First-principles data

| Formula | Case | Functional | Remark | Result |
|---|---|---|---|---|
| Ir(cyclo[C(CHCH3)CHCHCHCH]) on N-precovered Ir(111) (3.9 N atoms/nm²) | 1.03 nm² of surface per periodic cell | rev-vdW-DF2 | this method missed its lab check on clean surfaces | ΔEf (vs. Ir(s), CH4(g), H2(g)) 6.98 eV; E_ads − E_ads(clean surface), positive if weaker 0.52 eV |
| CH3O adsorbed on Al-terminated Ni2Al3(10-11) | - | rev-vdW-DF2 | this method missed its lab check | ΔEf (vs. CH4(g), H2O(g), H2(g)) -0.81 eV |
| cyclo[CCHCHCHCH] adsorbed on Al-terminated γ-TiAl(110) precovered with 15.3 Al per nm² | 1.37 nm² of surface per periodic cell | RPBE//rev-vdW-DF2 | the same calculation in rev-vdW-DF2 missed its lab check on clean surfaces | formation energy relative to CH4(g) and H2(g) 6.54 eV; E_ads − E_ads(clean surface), positive if weaker -0.92 eV |
| interstitial H near the interface of Al2O3 on 4H-SiC(0001) | 0.4 Å into the amorphous Al2O3 from interface 2, the C face, (000-1), of 4H-SiC against Al2O3, bonded to 1 C at charge +1, bonded to 1 C at charge -1, Fermi level at the VBM of 4H-SiC, against H2 molecules | HSE | one site in one model; not checked against measurements | formation energy of the defect with charge q = +1 -1.39 eV |
| B on Si's site near the interface of SiO2 on the polar faces of 4H-SiC | 1.5 Å into the 4H-SiC from interface 2, the C face, (000-1), of 4H-SiC against SiO2, at a site bonded to 4 C, Fermi level at the VBM of 4H-SiC, against α-rhombohedral B and Si | HSE | one site in one model; not checked against measurements | formation energy of the defect with charge q = +1 1.65 eV; formation energy of the defect with charge q = 0 2.36 eV; formation energy of the defect with charge q = -1 3.33 eV |
| substitutional W on the Hf site near the interface of amorphous HfO2 on monolayer WS2 | 2.3 Å into the amorphous HfO2 from interface 1, at a site bonded to 6 O, Fermi level at the VBM of monolayer WS2, against bcc W and hcp Hf | r2SCAN+rVV10 | one site in one model; not checked against measurements | formation energy of the defect with charge q = +1 3.94 eV; formation energy of the defect with charge q = 0 6.40 eV |
| H at an interstitial site near the interface between the MoS2 monolayer and its amorphous SiO2 overlayer | 0.4 Å into the monolayer MoS2 from interface 2, bonded to 1 O at charge +1, bonded to 1 S at charge -1, Fermi level at the VBM of monolayer MoS2, against H2 molecules | HISS | one site in one model; not checked against measurements | formation energy of the defect with charge q = 0 1.38 eV; formation energy of the defect with charge q = -1 3.37 eV |
| V_Ga near the interface of SiO2 on polar GaN surfaces | GaN side of interface 1, 6.0 Å in, Ga-face GaN(0001) in contact with SiO2, bonded to 4 N, EF at VBM of GaN, against α-Ga | r²SCAN | one site in one model; not checked against measurements | formation energy of the defect with charge q = 0 7.38 eV; formation energy of the defect with charge q = -1 8.33 eV |
| SiI2CH3 adsorbed on tetragonal MoSi2(110) with mixed Mo/Si termination | - | rev-vdW-DF2 | this method missed its lab check | E_form using CH4, SiH4, HI and H2 gases as references -3.82 eV |
| H_i in the interfacial region of HfSiO4 on Si(001) | 3.7 Å into the Si from interface 1, the upper (001) face of Si against HfSiO4, bonded to 2 Si at charge +1, bonded to 1 Si at charge -1, Fermi level at the VBM of Si, against H2 molecules | HSE | one site in one model; its depth differs with its charge; not checked against measurements | formation energy of the defect with charge q = +1 0.80 eV; formation energy of the defect with charge q = -1 1.48 eV |
| CH2CH2OH adsorbed on the (0001) surface of Ru precovered with 1.9 chd per nm² | 1.59 nm² cell, chd: 1,3-cyclohexadiene | rev-vdW-DF2 | this method missed its lab check on clean surfaces | ΔEf (vs. CH4(g), H2O(g), H2(g)) 1.44 eV |
| a Ga vacancy near the interface of pseudomorphic Al0.5Ga0.5N on GaN(0001) | 1.0 Å into the Al0.5Ga0.5N from interface 2, the N face, (000-1), of GaN against Al0.5Ga0.5N, at a site bonded to 4 N, Fermi level at the VBM of GaN, against α-Ga | HSE | one site in one model; a hybrid's energy for a metal is a doubtful reference; not checked against measurements | formation energy of the defect with charge q = 0 7.86 eV; formation energy of the defect with charge q = -1 9.14 eV; formation energy of the defect with charge q = -2 10.87 eV; formation energy of the defect with charge q = -3 12.95 eV |
| cyclo-CCCHCHCHCH adsorbed on Pt(111) | - | r2SCAN+rVV10//rev-vdW-DF2 | the same calculation in rev-vdW-DF2 missed its lab check | formation energy relative to CH4(g) and H2(g) 6.85 eV |
| P vacancy near the Al2O3/In-terminated InP(001) interface | 2.0 Å into the InP from interface 1, the upper cation-terminated (001) face of InP against Al2O3, at a site bonded to 4 In, Fermi level at the VBM of InP, against black P | HSE | one site in one model; includes a wider rearrangement of the stack; a charge may be bound only by the small cell; not checked against measurements | formation energy of the defect with charge q = 0 1.93 eV |
| oxygen vacancy in amorphous indium–hafnium–zinc oxide (In:Hf:Zn atomic ratio 3:1:2) | site mean, EF set to the CBM, μ = ½E(O2) | HSE | a learned potential made the glass; not checked against measurements; some of its traps are shallow in r2SCAN, and may ionise in a larger cell; at some sites another trap is over 1 eV lower | formation energy at charge 0 3.73 eV |
| Cp adsorbed on Si/Ti-terminated Ti5Si3(0001) | - | r2SCAN+rVV10//rev-vdW-DF2 | the same calculation in rev-vdW-DF2 missed its lab check; run without spin, with rev-vdW-DF2's change with spin added; the program warned about an electronic state | formation energy relative to CH4(g) and H2(g) 4.42 eV |